| crystal | space group | system | functional | remark | result |
|---|---|---|---|---|---|
| 4H-SiC | - | nitrogen–nitrogen complex (N$_\text{i}$–N$_\text{i}$), 4H polytype, charge -2, Cs symmetry, local vibrational mode: the 3rd highest of 6 found about its light atoms, shared by the defect's N and N | r2SCAN | further local modes may be missing | vibrational frequency in the harmonic approximation 1049 cm^-1; harmonic wavenumber ν̃ with both of the defect's nitrogen-14 atoms replaced by nitrogen-15 1030 cm^-1; harmonic LVM frequency ω with ¹³C instead of ¹²C at one C neighbor 1.44 Å from the defect N atom 1036 cm^-1 |
| alpha-quartz SiO$_2$ | P3$_2$21 | hydrogen–vacancy complex (H$_\text{i}$–Vac$_\text{O}$), charge +1, C1 symmetry, local vibrational mode: the 2nd highest of 2 found about its light atoms, a bend or wag of H across its bond to Si, in a phonon gap | RPBE at r2SCAN's lattice | its lab check passed, but had no case like this; further local modes may be missing; may lie within the host's longitudinal optical band | vibrational frequency in the harmonic approximation 872 cm^-1 |
| α-Al$_2$O$_3$ | - | hydrogen in an interstitial position (H$_\text{i}$), charge -1, S6 symmetry, local vibrational mode: the 2nd highest of 2, a bend or wag of H across its bonds to Al and Al, 2-fold degenerate | HSE06 at r2SCAN's lattice | - | vibrational frequency in the harmonic approximation 1372 cm^-1 |
| monoclinic HfO$_2$ | P2$_1$/c | carbon-for-oxygen substitution (CO), charge +3, at a 3-fold site of O, C1 symmetry, local vibrational mode: the 2nd highest of 2, an asymmetric O-C-O stretch | HSE06 at r2SCAN's lattice | its lab check passed, but had no case like this | vibrational frequency in the harmonic approximation 998 cm^-1 |
| cubic Sc$_2$O$_3$ | Ia$\bar{3}$ | hydrogen–nitrogen complex (H$_\text{i}$–N$_\text{O}$), charge 0, C1 symmetry, local vibrational mode: the highest of 2, mainly a stretch of N-H | r2SCAN | - | vibrational frequency in the harmonic approximation 3316 cm^-1; harmonic vibrational frequency of the deuterated defect (H → D) 2421 cm^-1; harmonic LVM frequency (defect nitrogen as ¹⁵N instead of ¹⁴N) 3309 cm^-1 |
| β-Si$_3$N$_4$(0001) (NH$_2$: 6.0 nm⁻², NH: 6.0 nm⁻²) | - | band of the Hf-N stretch of N bonded to two C and Hf (mixed with the torsion of CH3 bonded to N; one mode per cell) at the reacting site after the step N-H* + HfCp(NMe2)3 → N-Hf(C5H5)(NMe2)2* + HNMe2, 1.5 nm² per periodic cell | rev-vdW-DF2 | such values missed their lab check in r2SCAN+rVV10; the product may have lower forms; less sure, as it couples to atoms that were held | vibrational frequency in the harmonic approximation 303 cm^-1 |
| otherwise hydrogen-covered germanium (110) face | - | band of the Ge-H stretch of GeH bonded to four Ge (one mode per cell) at the reacting site after the step GeH3* → GeH* + H2(g) (at two bonded surface atoms (Ge-GeH3 and Ge-H)), 1.4 nm² per periodic cell | r2SCAN+rVV10 | the product may have lower forms | vibrational frequency in the harmonic approximation 2029 cm^-1; anharmonic frequency (Morse estimate) 1946 cm^-1; harmonic frequency with H replaced by D 1444 cm^-1 |
| 2H-MoS$_2$ | P6$_3$/mmc | titanium–carbon complex (TiMo–CS), 2H polytype, at the measured lattice, charge -1, Cs symmetry, local vibrational mode: the 2nd highest of 3 | RPBE | - | vibrational frequency in the harmonic approximation 613 cm^-1 |
| adsorbate-free Si(001)-(2x1) | - | band of the antisymmetric deformation of SiH3 bonded to C (mixed with the umbrella of SiH3 bonded to C; 2 modes per cell) at the reacting site after the step SiH4(g) → SiH3* + H* (at the two atoms of one dimer (bare Si and bare C)), 2.4 nm² per periodic cell | PBEsol | the product may have lower forms | harmonic vibrational frequency (intensity-weighted average) 1863 cm^-1 |
| gaseous AgF2 | - | name: silver difluoride | ωB97X-D3(BJ) | - | harmonic wavenumber of normal mode 1 of 4 in order of increasing frequency 165 cm^-1; harmonic wavenumber of normal mode 2 of 4 in order of increasing frequency 168 cm^-1; harmonic wavenumber of normal mode 3 of 4 in order of increasing frequency 551 cm^-1; harmonic wavenumber of normal mode 4 of 4 in order of increasing frequency 634 cm^-1 |
| gaseous MoCl2Br | - | name: bromodichloromolybdenum | ωB97X-D3(BJ) | - | harmonic wavenumber of normal mode 1 of 6 in order of increasing frequency 64 cm^-1; harmonic wavenumber of normal mode 2 of 6 in order of increasing frequency 80 cm^-1; harmonic wavenumber of normal mode 3 of 6 in order of increasing frequency 96 cm^-1; harmonic wavenumber of normal mode 4 of 6 in order of increasing frequency 304 cm^-1; harmonic wavenumber of normal mode 5 of 6 in order of increasing frequency 426 cm^-1; harmonic wavenumber of normal mode 6 of 6 in order of increasing frequency 455 cm^-1 |
| baddeleyite (ZrO$_2$) | - | oxygen–silicon complex (O$_\text{i}$–Si$_\text{Zr}$), charge 0, at a 3-fold site of O, C1 symmetry, local vibrational mode: the 2nd highest of 2, mainly a stretch of O-Si | r2SCAN | its lab check passed, but had no case like this; the structure may be metastable in r2SCAN | vibrational frequency in the harmonic approximation 907 cm^-1; ω$_{harm}$ (¹⁶O→¹⁸O at defect O) 904 cm^-1; harmonic frequency with the defect's ²⁸Si replaced by ³⁰Si 902 cm^-1; harmonic LVM frequency with one ¹⁶O located 1.66 Å from the defect Si replaced by ¹⁸O 870 cm^-1 |